Compound  Space group  System  Functional  Remark  Result
monoclinic Ga2O3  -  Be_Ga–S_O center, charge state +3, O site with 4 Ga neighbours at 1.87–2.07 Å and Ga site with 6 O neighbours at 1.94–2.07 Å  r²SCAN  -  q_Bader(O) at 2.1 Å from the defect centre (mean of 2 atoms, lower-valued of 2 distinct sets there) -1.41 e; q_Bader(O) at 2.1 Å from the defect centre (mean of 2 atoms, higher-valued of 2 distinct sets there) -1.28 e; O Bader charge (one atom, 2.6 Å from the defect center) -1.40 e; 2-atom average of the Ga net atomic charge (Bader) at 2.7 Å from the defect center 1.95 e; Ga Bader charge (one atom, 2.9 Å from the defect center) 1.78 e; O Bader charge (one atom, 3.0 Å from the defect center) -1.28 e
C-type Y2O3  -  Ge_Y–O_i center, charge +1, on the Y site with 6 O at 2.25 to 2.33 Å, atom: O with 1 O at 1.48 Å, 1 Ge at 1.92 Å and 2 Y at 2.48 to 2.69 Å, part of the defect  r²SCAN  -  O Bader charge q (ground state) -0.72 e; shift in the QTAIM atomic charge of O from its value in the defect-free crystal 0.75 e
silanol-terminated SiO2 (α-cristobalite, (101) face) with 4.9 single ≡Si–OH sites per nm²  -  O atom (in C2H7O3Si; bonded to H and O; accepting an H bond from O, donating an H bond to O) of the adsorbed product of the step O-SiHMe2* + O3 → O-SiMe2(OOOH)* (earlier: SiH2Me2 binds at O-H and loses H as H2), at a coverage of 0.61/nm²  r²SCAN on r²SCAN+rVV10 geometries  the product may have lower forms; less sure, as electrons probably drifted into a level that the hole pulls down  atoms-in-molecules (AIM) charge on O with the core vacancy present and its charge counted -0.40 e; change in adsorbate Bader electron population from the ground state to the core-hole state (overestimates electron transfer) 0.11
hydroxylated MgO(111) (13.1 bridging OH/nm²)  -  surface O atom (bonded to 3 Mg, and to W of the adsorbate; 0.4 Å above the adsorbate-free surface's top heavy atom) beside intact adsorbed WF6, at a coverage of 1.09/nm²  r²SCAN on r²SCAN+rVV10 geometries  at best metastable, as a reacted form is lower; a bond of the surface opens  ground-state QTAIM charge of O -1.23 e; atoms-in-molecules (AIM) charge on O with the core vacancy present and its charge counted -0.77 e
cubic Sc2O3  -  point defect Zr_Sc, charge +1, on the Sc site with 6 O at 2.08 to 2.16 Å, atom: O with 1 Zr at 2.08 Å and 3 Sc at 2.12 to 2.20 Å, 2.1 Å from the defect  r²SCAN  -  O Bader charge q (ground state) -1.37 e; shift in the QTAIM atomic charge of O from its value in the defect-free crystal 0.01 e
F-terminated m-HfO2(-111) (18.3 F nm⁻²)  -  O atom (bonded to C, and to Hf of the surface) of intact adsorbed dicobalt hexacarbonyl tert-butylacetylene, at a coverage of 0.76/nm²  r²SCAN on r²SCAN+rVV10 geometries  the surface is metastable, as it has a lower form; a bond of the surface opens  ground-state QTAIM charge of O -1.24 e
β-Si3N4(0001) with 6.0 NH2 and 6.0 NH per nm²  -  O atom (in a molecule with no bond to the surface; bonded to C; accepting an H bond from N) of intact adsorbed EtCOOH, coverage 0.67 per nm²  r²SCAN on r²SCAN+rVV10 geometries  -  ground-state QTAIM charge of O -1.24 e; atoms-in-molecules (AIM) charge on O with the core vacancy present and its charge counted -0.69 e; change in adsorbate Bader electron population from the ground state to the core-hole state (overestimates electron transfer) 0.11
HfZrO4  Pc, No. 7  La_Zr–V_O center, polar orthorhombic polymorph, (001) planes occupied alternately by hafnium and zirconium, defect of net charge -1 at the oxygen position 2.04 to 2.16 Å from 2 Zr and 2.13 Å from 1 Hf  r²SCAN  the vacancy's electrons may be shared out unevenly  O Bader charge (one atom, 3.0 Å from the defect center) -1.33 e; O Bader charge (one atom, 3.1 Å from the defect center) -1.34 e; O Bader charge (one atom, 3.3 Å from the defect center) -1.36 e; 2-atom average of the O net atomic charge (Bader) at 3.4 Å from the defect center -1.33 e; Hf Bader charge (one atom, 3.4 Å from the defect center) 2.62 e; O Bader charge (one atom, 3.5 Å from the defect center) -1.37 e
monoclinic ZrO2  -  Sc_Zr–V_O center, q = +1, 3-fold coordinated O site, host O–Zr bond lengths 2.05–2.16 Å  r²SCAN  -  O Bader charge (one atom, 3.0 Å from the defect center) -1.34 e; 2-atom average of the O net atomic charge (Bader) at 3.1 Å from the defect center -1.33 e; O Bader charge (one atom, 3.2 Å from the defect center) -1.31 e; 2-atom average of the O net atomic charge (Bader) at 3.3 Å from the defect center -1.37 e; Zr Bader charge (one atom, 3.3 Å from the defect center) 2.62 e; Zr Bader charge (one atom, 3.8 Å from the defect center) 2.67 e
bare (111)-oriented rhodium surface  -  O atom (bonded to C; one of 3 alike) of intact adsorbed Co(CO)3(NO), at a coverage of 1.01/nm²  r²SCAN on r²SCAN+rVV10 geometries  at best metastable, as a reacted form is lower  ground-state QTAIM charge of O -1.13 e; atoms-in-molecules (AIM) charge on O with the core vacancy present and its charge counted -0.74 e; change in adsorbate Bader electron population from the ground state to the core-hole state (overestimates electron transfer) 0.91
rutile (TiO2)  -  point defect Ag_Ti, defect charge of +1  r²SCAN  metastable, as the same atoms form a lower defect  6-atom average of the O net atomic charge (Bader) at 2.0 Å from the defect center -0.98 e; 2-atom average of the Ti net atomic charge (Bader) at 3.0 Å from the defect center 2.35 e; 4-atom average of the O net atomic charge (Bader) at 3.5 Å from the defect center -1.16 e; 3-atom average of the O net atomic charge (Bader) at 3.6 Å from the defect center -1.16 e; 2-atom average of the O net atomic charge (Bader) at 4.1 Å from the defect center -1.17 e
hexagonal La2O3  P-3m1, No. 164  Al_La–H_i center, defect charge of -1  r²SCAN  -  2-atom average of the O net atomic charge (Bader) at 3.4 Å from the defect center -1.53 e; O Bader charge (one atom, 3.6 Å from the defect center) -1.41 e; O Bader charge (one atom, 3.7 Å from the defect center) -1.41 e; O Bader charge (one atom, 4.0 Å from the defect center) -1.36 e; 2-atom average of the O net atomic charge (Bader) at 4.1 Å from the defect center -1.36 e; La Bader charge (one atom, 4.4 Å from the defect center) 2.08 e